DFT results

Formula; Symmetry; Case; Method; Result
CsAg5Bi2; P3m1; -; GGA-PBEsol; mean density of states in a window of roughly ±0.2 eV centred on EF 0.370 states/eV per atom
SbBP2; P3m1; -; r²SCAN; mean density of states in a window of roughly ±0.2 eV centred on EF 0.351 states/eV per atom
In4GaAsSb4; R3m; -; LDA; mean density of states in a window of roughly ±0.2 eV centred on EF 0.048 states/eV per atom
Sc2Co3Ga; R-3m; at 5 GPa; HSE06; mean density of states in a window of roughly ±0.2 eV centred on EF 0.448 states/eV per atom
NbSnS2Se2; P-3m1; -; vdW-DF3-opt1; mean density of states in a window of roughly ±0.2 eV centred on EF 0.369 states/eV per atom
LaCo2Ga2; I4/mmm; -; PBEsol+SOC; mean density of states in a window of roughly ±0.2 eV centred on EF 0.565 states/eV per atom
AuGa; I41/amd; -; HISS; "mean density of states in a window of roughly ±0.2 eV centred on EF 0.353 states/eV per atom; average vF 9.776 10⁵ m/s"
LaScNi2Sn2; P-3m1; +2.25% shear strain between [11-20] and [0001]; r²SCAN; "mean density of states in a window of roughly ±0.2 eV centred on EF 0.429 states/eV per atom; energy difference ΔE with respect to the unstrained lattice 1.576 meV atom⁻¹; shear component of the stress tensor 1.074 GPa"
Sc4AsSb2Bi; P2/m; -3.6% biaxial strain in the (001) plane; r²SCAN; "mean density of states in a window of roughly ±0.2 eV centred on EF 0.166 states/eV per atom; energy difference ΔE with respect to the unstrained lattice 24.34 meV atom⁻¹; avg. in-plane stress (+ = tension) -4.543 GPa"
Ca2ScC3; Immm; on the lattice of Ca2ScO3; MS1; mean density of states in a window of roughly ±0.2 eV centred on EF 0.940 states/eV per atom
Mn2P; I4/mcm; +3.6% shear strain between [001] and [110]; LDA; "mean density of states in a window of roughly ±0.2 eV centred on EF 1.164 states/eV per atom; energy difference ΔE with respect to the unstrained lattice 4.580 meV atom⁻¹; shear component of the stress tensor 3.900 GPa"
Sr2IrZn; R3m; -; r²SCAN+rVV10+SOC; mean density of states in a window of roughly ±0.2 eV centred on EF 0.727 states/eV per atom
Ti2S3Te; P3m1; -; LDA; mean density of states in a window of roughly ±0.2 eV centred on EF 0.367 states/eV per atom
Ti2VPt; P4/mmm; on the lattice of Hf2VPt; OFR2; "mean density of states in a window of roughly ±0.2 eV centred on EF 1.189 states/eV per atom; average vF 3.042 10⁵ m/s"
Pt5Au; P4/mmm; +2.4% biaxial strain in the (001) plane, other dimensions held; BEEF-vdW; "mean density of states in a window of roughly ±0.2 eV centred on EF 1.633 states/eV per atom; energy difference ΔE with respect to the unstrained lattice 22.30 meV atom⁻¹; avg. in-plane stress (+ = tension) 8.438 GPa"
WMoIrPt; Pmmm; -; HSE06; "mean density of states in a window of roughly ±0.2 eV centred on EF 0.409 states/eV per atom; average vF 6.288 10⁵ m/s"